DFT results

formula; system; functional; remark; result
reaction of NH2OH, via its O atom, with the MoO3 cluster model MoO2(OH)-OMoO2OH that breaks the Mo–O bond in aqueous solution; 3 further explicit waters, etchant at 1 mol/L, a path on which the metal first binds the new group; PBE0-D3(BJ)/SMD//B3LYP-D4; "this method missed its lab check; in ωB97M-V/SMD it lies below a neighboring minimum, so is no barrier from that side; includes the metal's uptake of water; the metal may hold too few waters; forms with a further bridge, which can be much lower, were left out"; free energy of the second transition state (Mo–O bond breaking and hydrogen transfer) with respect to the isolated reactants at 25 °C 4.3 kJ/mol
Si(SiH3)(OH)2-H + CH3COOOH reaction (Si-H oxidation in water, cluster model of Si); 3 further explicit waters, etchant at 1 mol/L, multistep oxidation; LC-ωPBE-D3(BJ)/SMD//B3LYP-D4; "this method missed its lab check; in ωB97M-V/SMD it lies below a neighboring minimum, so is no barrier from that side"; relative Gibbs energy of TS2 (hydrogen transfer, 25 °C, separated reactants as zero) 51.2 kJ/mol
Si-Cl cleavage by H2O(l) in SiCl2(OH)-Cl; 3 further explicit waters, in pure water, associative path; ωB97M-V/C-PCM//B3LYP-D4; "this method missed its lab check; in ωB97M-V/SMD it lies below a neighboring minimum, so is no barrier from that side"; relative Gibbs energy of TS2 (hydrogen transfer, 25 °C, separated reactants as zero) 17.5 kJ/mol
aqueous cleavage of the Si-O bond of Si(OH)-O at a bridgehead of the cage Si(OSiH2O)3SiH (a cluster model of SiO2) by HF; 3 further explicit waters, etchant at 1 mol/L, associative path; ωB97M-V/SMD//B3LYP-D4; "this method missed its lab check; in ωB97M-V/SMD it lies below a neighboring minimum, so is no barrier from that side"; free energy of the second transition state (Si–O bond breaking and hydrogen transfer) with respect to the isolated reactants at 25 °C 45.2 kJ/mol
the aqueous cleavage of the Si-C bond of Si(CH2SiH3)(OH)2-CH2SiH3 (a cluster model of SiC or SiCO) by acid hydrolysis with H3O⁺; 3 further explicit waters, etchant at 1 mol/L, direct path with no adduct; PBE0-D3(BJ)/SMD//B3LYP-D4; "this method missed its lab check; no saddle was found, so a constrained structure stands in for it; probably too high, as the hydronium must stay beside the bond"; Gibbs energy of the second transition state relative to the separated reactants (Si-O forms and Si-C breaks, 25 °C) 152.9 kJ/mol
the aqueous cleavage of the In-O bond of In(OH)F(H2O)-OIn(OH)2(H2O) (a cluster model of In2O3) by F⁻; 3 further explicit waters, etchant at 1 mol/L, a path on which the metal first binds the new group; PBE0-D3(BJ)/SMD//B3LYP-D4; "this method missed its lab check; in ωB97M-V/SMD it lies below a neighboring minimum, so is no barrier from that side; includes the metal's uptake of water; the metal may hold too few waters; forms with a further bridge, which can be much lower, were left out"; ΔG_TS2 relative to the free reactants (In-O breaking, T = 25 °C) -8.0 kJ/mol
the aqueous cleavage of the Ga-As bond of Ga(OH)2(H2O)-AsH2 (a cluster model of GaAs) by acid hydrolysis with H3O⁺; 6 further explicit waters, etchant at 1 mol/L, hydrolysis; LC-ωPBE-D3(BJ)/SMD//B3LYP-D4; "this method missed its lab check; in ωB97M-V/SMD it lies below a neighboring minimum, so is no barrier from that side; includes the metal's uptake of water; the metal may hold too few waters"; ΔG_TS2 relative to the free reactants (Ga-As breaking, T = 25 °C) -4.4 kJ/mol
OH⁻-induced Si–N bond scission at the Si(OH)2-NH unit of the silicon nitride model ring Si(OH)2NH(SiH2NH) in water; 3 further explicit waters, etchant at 1 mol/L, associative path; PBE0-D3(BJ)/SMD//B3LYP-D4; "this method missed its lab check; in ωB97M-V/SMD it lies below a neighboring minimum, so is no barrier from that side"; Gibbs free energy ΔG at 25 °C of the second transition state, involving cleavage of the Si–N bond and 2 hydrogen transfers, referenced to infinitely separated reactants -6.8 kJ/mol
acid hydrolysis of the Ga–P bond in the GaP cluster model Ga(OH)2(H2O)-PH2 by aqueous H3O⁺; 6 further explicit waters, etchant at 1 mol/L, hydrolysis; ωB97M-V/SMD//B3LYP-D4; "this method missed its lab check; in ωB97M-V/SMD it lies below a neighboring minimum, so is no barrier from that side; includes the metal's uptake of water; the metal may hold too few waters"; ΔG_TS2 relative to the free reactants (Ga-P breaking, T = 25 °C) -16.4 kJ/mol
the aqueous cleavage of the Si-O bond of Si(OSiH3)2(OH)-OSiH3 (a cluster model of SiO2) by acid hydrolysis with H3O⁺; 3 further explicit waters, etchant at 1 mol/L, associative path; LC-ωPBE-D3(BJ)/SMD//B3LYP-D4; "this method missed its lab check; in ωB97M-V/SMD it lies below a neighboring minimum, so is no barrier from that side; probably too high, as the hydronium must stay beside the bond"; relative Gibbs energy of TS2 (hydrogen transfer, 25 °C, separated reactants as zero) 83.2 kJ/mol
the aqueous cleavage of the Si-O bond of Si(NHSiH3)(OSiH3)(OH)-OSiH3 (a cluster model of silicon oxynitride) by HF; 3 further explicit waters, etchant at 1 mol/L, associative path; PBE0-D3(BJ)/SMD//B3LYP-D4; "this method missed its lab check; in ωB97M-V/SMD it lies below a neighboring minimum, so is no barrier from that side"; "relative Gibbs energy of TS2 (hydrogen transfer, 25 °C, separated reactants as zero) 41.9 kJ/mol; Gibbs free energy of TS3 (Si-O bond cleavage) relative to the separated reactants at 25 °C 48.0 kJ/mol"
HF-mediated Si–N bond breaking with H3O⁺ participation in the SiF3-NHSiH3 cluster model of SiN_x in aqueous media; 3 further explicit waters, etchant at 1 mol/L, its parts already together, associative path; PBE0-D3(BJ)/SMD//B3LYP-D4; "this method missed its lab check; in ωB97M-V/SMD it lies below a neighboring minimum, so is no barrier from that side"; relative Gibbs energy of TS2 (hydrogen transfer, 25 °C, separated reactants as zero) 19.2 kJ/mol
splitting of the silicon–oxygen bond in Si(OH)2F-OH by the joint action of HF and the H3O⁺ cation in water; 3 further explicit waters, etchant at 1 mol/L, its parts already together, associative path; ωB97M-V/SMD//B3LYP-D4; "this method missed its lab check; in ωB97M-V/SMD it lies below a neighboring minimum, so is no barrier from that side"; relative Gibbs energy of TS2 (hydrogen transfer, 25 °C, separated reactants as zero) 26.8 kJ/mol
aqueous Si–N bond cleavage by HF2⁻ at a SiH-NH corner site of the Si4(NH)6 cage model of silicon nitride (other corners H-terminated); 3 further explicit waters, etchant at 1 mol/L, associative path; LC-ωPBE-D3(BJ)/SMD//B3LYP-D4; "this method missed its lab check; in ωB97M-V/SMD it lies below a neighboring minimum, so is no barrier from that side"; ΔG_TS2 relative to the free reactants (Si-N breaking, T = 25 °C) -32.0 kJ/mol
aqueous cleavage of the Si-N bond of Si(NH2)3-NHSiH3 (a cluster model of silicon nitride) by NH2OH (by its O); 3 further explicit waters, etchant at 1 mol/L, associative path; ωB97M-V/C-PCM//B3LYP-D4; "this method missed its lab check; in ωB97M-V/SMD it lies below a neighboring minimum, so is no barrier from that side"; relative Gibbs energy of TS2 (hydrogen transfer, 25 °C, separated reactants as zero) 69.4 kJ/mol
the aqueous cleavage of the Si-O bond of Si(OH)2F-OSi(OH)3 (a cluster model of SiO2) by acid hydrolysis with H3O⁺; 3 further explicit waters, etchant at 1 mol/L, associative path; PBE0-D3(BJ)/SMD//B3LYP-D4; "this method missed its lab check; in ωB97M-V/SMD it lies below a neighboring minimum, so is no barrier from that side; probably too high, as the hydronium must stay beside the bond"; "relative Gibbs energy of TS2 (hydrogen transfer, 25 °C, separated reactants as zero) 62.5 kJ/mol; ΔG(TS3, H transfer) vs. separated reactants at 25 °C 74.5 kJ/mol; ΔG_TS4 relative to the sum of the isolated reactants (Si-O scission, T = 25 °C) 73.7 kJ/mol"
aqueous cleavage of the Ge-H bond of GeH(GeH3)2-H (a cluster model of germanium) by OH⁻ with N(CH3)4⁺; 3 further explicit waters, etchant at 1 mol/L, its parts already together, direct path with no adduct; r2SCAN-D4/SMD//B3LYP-D4; "this method missed its lab check; in ωB97M-V/SMD it lies below a neighboring minimum, so is no barrier from that side"; relative Gibbs energy of TS2 (hydrogen transfer, 25 °C, separated reactants as zero) 98.5 kJ/mol
aqueous MoO2(OH)-OMoO2OH + F⁻ reaction (Mo–O cleavage, MoO3 cluster model); 3 further explicit waters, etchant at 1 mol/L, a path on which the metal first binds the new group; ωB97M-V/C-PCM//B3LYP-D4; "this method missed its lab check; the vibrations don't confirm a saddle; includes the metal's uptake of water; the metal may hold too few waters; forms with a further bridge, which can be much lower, were left out"; ΔG_TS2 relative to the free reactants (Mo-O breaking, T = 25 °C) -23.7 kJ/mol
aqueous cleavage of the Si-O bond of SiF2-O in the ring SiF2O(SiH2O)3 (a cluster model of SiO2) by HF with H3O⁺; 3 further explicit waters, etchant at 1 mol/L, its parts already together, associative path; r2SCAN-D4/SMD//B3LYP-D4; "this method missed its lab check; in ωB97M-V/SMD it lies below a neighboring minimum, so is no barrier from that side"; "relative Gibbs energy of TS2 (hydrogen transfer, 25 °C, separated reactants as zero) 43.2 kJ/mol; Gibbs free energy of TS3 (Si-O bond cleavage) relative to the separated reactants at 25 °C 48.7 kJ/mol"
HO2⁻-mediated Si–H bond oxidation of the SiGe model cluster SiH(GeH3)F–H in aqueous solution; 3 further explicit waters, etchant at 1 mol/L, multistep oxidation; ωB97M-V/C-PCM//B3LYP-D4; "this method missed its lab check; probably too high, as this functional overestimates saddles with a long O-O bond"; Gibbs energy at 25 °C of the second activated complex (formation of H–O, scission of Si–H and O–O, transfer of hydrogen) taking the separated reactants as zero 31.8 kJ/mol
hydrolysis of the Si–N bond in the silicon nitride cluster model Si(OH)2F-NHSiH3 by water in aqueous solution; 3 further explicit waters, in pure water, associative path; DLPNO-CCSD(T)/CBS//B3LYP-D4 plus ωB97M-V/SMD solvation; "this method missed its lab check; in ωB97M-V/SMD it lies below a neighboring minimum, so is no barrier from that side"; relative Gibbs energy of TS2 (hydrogen transfer, 25 °C, separated reactants as zero) 53.6 kJ/mol
aqueous cleavage of the Si-O bond of Si(OSi(OH)3)(OH)2-OSi(OH)3 (a cluster model of SiO2) by HF2⁻; 3 further explicit waters, etchant at 1 mol/L, associative path; r2SCAN-D4/SMD//B3LYP-D4; "this method missed its lab check; in ωB97M-V/SMD it lies below a neighboring minimum, so is no barrier from that side"; relative Gibbs energy of TS2 (hydrogen transfer, 25 °C, separated reactants as zero) 7.5 kJ/mol
the aqueous cleavage of the B-O bond of B(OH)2-OSi(OH)3 (a cluster model of borosilicate glass) by water (helped by NH4⁺); 3 further explicit waters, etchant at 1 mol/L, associative path; ωB97M-V/C-PCM//B3LYP-D4; "this method missed its lab check; in ωB97M-V/SMD it lies below a neighboring minimum, so is no barrier from that side"; relative Gibbs energy of TS2 (hydrogen transfer, 25 °C, separated reactants as zero) 51.8 kJ/mol
reaction in which H2PO4⁻ helps water split the Si–N bond of the silicon nitride model fragment Si(OH)3-NHSiH3 in an aqueous medium; 3 further explicit waters, etchant at 1 mol/L, associative path; r2SCAN-D4/SMD//B3LYP-D4; "this method missed its lab check; in ωB97M-V/SMD it lies below a neighboring minimum, so is no barrier from that side"; relative Gibbs energy of TS2 (hydrogen transfer, 25 °C, separated reactants as zero) 20.0 kJ/mol
aqueous cleavage of the P-O bond of [PH(O)2-OPH(O)2]²⁻ by water; 3 further explicit waters, in pure water, associative path; ωB97M-V/SMD//B3LYP-D4; "this method missed its lab check; in ωB97M-V/SMD it lies below a neighboring minimum, so is no barrier from that side; continuum solvation is poor at so high a charge"; ΔG_TS2 relative to the free reactants (P-O breaking, T = 25 °C) 93.5 kJ/mol
the aqueous cleavage of the Ge-H bond of Ge(SiH3)2(OH)-H (a cluster model of SiGe) by OH⁻; 3 further explicit waters, etchant at 1 mol/L, associative path; PBE0-D3(BJ)/SMD//B3LYP-D4; "this method missed its lab check; no saddle was found, so a constrained structure stands in for it"; ΔG_TS2 relative to the free reactants (Ge-H breaking, T = 25 °C) 100.9 kJ/mol
aqueous reaction of water with the SiGe model cluster SiH(SiH3)2-GeH3 that breaks the Si–Ge bond; 3 further explicit waters, in pure water, direct path with no adduct; r2SCAN-D4/SMD//B3LYP-D4; "this method missed its lab check; in ωB97M-V/SMD it lies below a neighboring minimum, so is no barrier from that side"; relative Gibbs energy of TS2 (hydrogen transfer, 25 °C, separated reactants as zero) 124.7 kJ/mol
OH⁻ attack on SiH(SiH3)2-H (a cluster representing silicon) with Si–H cleavage in water; 2 further explicit waters, etchant at 1 mol/L, associative path; ωB97M-V/C-PCM//B3LYP-D4; "this method missed its lab check; no saddle was found, so a constrained structure stands in for it"; ΔG_TS2 relative to the free reactants (Si-H breaking, T = 25 °C) 49.9 kJ/mol
HF-mediated Si–N bond breaking with H3O⁺ participation in the Si(OH)3-NHSiF3 cluster model of SiN_x in aqueous media; 3 further explicit waters, etchant at 1 mol/L, its parts already together, associative path; ωB97M-V/C-PCM//B3LYP-D4; "this method missed its lab check; in ωB97M-V/SMD it lies below a neighboring minimum, so is no barrier from that side"; relative Gibbs energy of TS2 (hydrogen transfer, 25 °C, separated reactants as zero) 38.0 kJ/mol
aqueous cleavage of the Zn-O bond of Zn(OH)(H2O)2-OIn(OH)2(H2O) (a cluster model of an oxide of In, Ga, Zn or Sn, such as IGZO or ITO) by oxalic acid; 3 further explicit waters, etchant at 1 mol/L, a path on which the metal first binds the new group; PBE0-D3(BJ)/SMD//B3LYP-D4; "this method missed its lab check; the vibrations don't confirm a saddle; includes the metal's uptake of water; the metal may hold too few waters; forms with a further bridge, which can be much lower, were left out"; relative free energy of TS2 at 25 °C (Zn-O bond formation, separated reactants taken as zero) -69.4 kJ/mol
H2SO4-promoted aqueous-phase hydrolysis of the Si-O linkage in the Si(OH)3-OSiH3 cluster representing SiO2; 3 further explicit waters, etchant at 1 mol/L, its parts already together, associative path; PBE0-D3(BJ)/SMD//B3LYP-D4; "this method missed its lab check; in ωB97M-V/SMD it lies below a neighboring minimum, so is no barrier from that side"; "relative Gibbs energy of TS2 (hydrogen transfer, 25 °C, separated reactants as zero) 70.8 kJ/mol; Gibbs free energy of TS3 (Si-O bond cleavage) relative to the separated reactants at 25 °C 75.0 kJ/mol"
the aqueous cleavage of the Si-C bond of Si(OH)3-CH2SiH3 (a cluster model of SiC or SiCO) by acid hydrolysis with H3O⁺; 1 further explicit water, etchant at 1 mol/L, dissociative path; DLPNO-CCSD(T)/CBS//B3LYP-D4 plus ωB97M-V/SMD solvation; "this method missed its lab check; no saddle was found, so a constrained structure stands in for it; with so few waters the separated reactants lie too high, so the etchant seems too reactive"; "Gibbs energy of the second transition state relative to the separated reactants (Si-C breaks, 25 °C) 143.6 kJ/mol; G_rel of the 3rd TS (Si-O bond-forming step, T = 25 °C, zero at separated reactants) 118.2 kJ/mol"